First-principles data

formula	space group	method	remark	magnetic moment per atom [μB per atom]
Cu2Se	P-1	r²SCAN+rVV10	-	0.00
sodium cuprate(III) (NaCuO$_{2}$)	C2/m, #12	r²SCAN+rVV10	-	0.00
KMo$_{2}$Te$_{3}$W	P2$_{1}$/m, #11	r2SCAN	-	0.00
O$_{8}$Ra$_{2}$Si$_{2}$Ti	P4bm, #100	r2SCAN	-	0.00
AsBiCdCs$_{2}$Sr	Pmc2$_{1}$, #26	PBE0	-	0.00
Fe3GaAl	R-3m	r2SCAN	-	1.29
Al$_{3}$Bi$_{2}$Mg$_{6}$SbTe$_{6}$	P31m, #157	r²SCAN+rVV10	-	0.00
C$_{2}$MoZr	R$\bar{3}$m, #166	PBEsol	-	0.00
CoSiTa	F$\bar{4}$3m, #216	r2SCAN	-	0.00
LiLuN$_{3}$Ta	C2, #5	HSE06	-	0.00
Ba$_{2}$CsO$_{8}$TlV$_{2}$	P3, #143	r2SCAN	-	0.00
Cd2InAsS2	Pmn21	HSE06	-	0.00
CaFLaO$_{4}$	Cm, #8	r2SCAN	-	0.00
AsSn$_{2}$Te	R$\bar{3}$m, #166	rev-vdW-DF2	-	0.00
Cd$_{5}$I$_{4}$P$_{2}$	P31m, #157	r²SCAN+rVV10	-	0.00
Rh$_{2}$Te$_{5}$	P$\bar{1}$, #2	r²SCAN+rVV10	-	0.00
Ni$_{3}$O$_{7}$Zn	R$\bar{3}$, #148	r2SCAN	-	0.00
GeO$_{16}$Si$_{7}$	P3$_{1}$21, #152	HSE06	-	0.00
BrCaI$_{3}$NaRb	Pnma, #62	r2SCAN	-	0.00
NdO$_{6}$TaTi	Pc, #7	r²SCANh	4f moments left out	0.00
As$_{2}$Cd$_{4}$Se$_{3}$Sn	I$\bar{4}$m2, #119	r2SCAN	-	0.00
GeSi$_{3}$	Pna2$_{1}$, #33	r2SCAN	-	0.00
ThNi2P2	I4/mmm	r2SCAN	-	0.00
bismuth monotelluride (BiTe)	Fm$\bar{3}$m, #225	r²SCAN+rVV10	-	0.00